Simulation summary

At the r2SCAN level, clinopyroxene magnesium metagermanate shows a STH level depth of 2.00 eV and an EST (hole) of 0.70 eV.
At the HSE06 level, rhombohedral Ca3Nb2O8 [R-3m, No. 166] shows a computed minimum vertical gap between the valence and conduction bands of 5.84 eV and a computed energy gap including spin-orbit interaction of 5.84 eV.
At the r²SCAN+rVV10, against HSE06's band edges level, the Si(Te) defect in cubic ordered Cd0.875Zn0.125Te [F-43m, No. 216] shows a donor energy level below the bottom of the conduction band of 1.46 eV.
According to r2SCAN, monoclinic NiSnP(100) surface [P21/c, No. 14] has an E_ads(O) from r2SCAN of 0.34 eV, an E_ads(C) from r2SCAN of 3.60 eV and a r2SCAN-calculated ΔΔE_ads(C − O) of 3.261 eV.
At the r2SCAN level, PbCuAsO4 [P-1] shows a bulk modulus K of 32 GPa.
At the the Bethe-Salpeter equation (on r²SCAN's bands) level, KSrVO4 [Pnma] (gap: G0W0) shows a Bethe-Salpeter binding energy Eb of the first singlet exciton of 2.390 eV, an energy spacing from the lowest singlet exciton (S1) to the first nondark one of 281 meV and an energy of the lowest singlet exciton relative to the lowest triplet of 372.2 meV.
At the r²SCANh level, triclinic PbMg8Cd3S12 [P1, No. 1] shows a computed minimum vertical gap between the valence and conduction bands of 3.10 eV, a computed energy gap including spin-orbit interaction of 2.68 eV, a volumetric mass density of 3.23 g/cc and an energy relative to competing phases of 55 meV atom⁻¹.
According to r2SCAN, monoclinic Hf2CuSi2(001) surface [C2/m, No. 12] has a specific surface energy of 1.95 J/m^2.